SnSi5C2 (Cm), +3% biaxial strain in the (001) plane / PBE / volume 17.3 Å3/atom
WSSe (P-6m2), +2% biaxial strain in the (0001) plane, other dimensions held / PBE+D3(BJ) / ⟨d_NN⟩ 2.485 Å / minimum distance from Se to its nearest neighbors 2.534 Å / distance from Se to its farthest first-shell neighbor 2.534 Å
Co10Fe2Mn2NiPd (I4/mmm), +1% biaxial strain in the (001) plane / MACE-MPA-0 (machine-learned potential) / volume 11.7 Å3/atom
Cs2LiS4V (Fddd), -1.2% uniaxial strain along [010] / PBEsol / hole effective mass m_h* harmonically averaged over directions 2.016 mₑ / E_strain 0.256 meV per atom / σ (uniaxial, tension positive) -0.187 GPa
HgSeTeZn (R3m), -1.2% biaxial strain in the (0001) plane / Stillinger-Weber (force field) / E_strain 2.205 meV per atom / avg. in-plane stress (+ = tension) -1.057 GPa
3C-SiC (F-43m), +1.5% biaxial strain in the (001) plane / GFN1-xTB (tight binding) / electron effective mass m* 0.44 mₑ; vs experimental value: unstrained SiC (zincblende, F-43m): electron mass = 0.31 m_e
cubic perovskite rubidium niobate / vdW-DF-C09 / electron effective mass m* 0.37 mₑ
GeO4Ti (P-421m) / r2SCAN / formation energy from the elements -2.57 eV atom⁻¹
CaCdPb (P-62m), +2% uniaxial strain along [1-100] / PBE+D3 / density of states within about 0.2 eV of the Fermi energy 0.222 states/eV per atom / E_strain 1.366 meV per atom / σ (uniaxial, tension positive) 0.871 GPa
C4Ge2Si5Sn (P3m1), +1% biaxial strain in the (10-10) plane / GFN1-xTB (tight binding) / computed band gap 0.00 eV
CdMnCl4, sheet, +3.6% biaxial strain in its plane / PBE / largest local spin magnetic moment μ_spin 4.486 Bohr magnetons
YPb2TaO6 (Amm2), +4.5% uniaxial strain along [010] / PET-OMAD-S (machine-learned potential) / lowest optical-branch frequency at the BZ center (negative for an imaginary mode) 40.71 cm^-1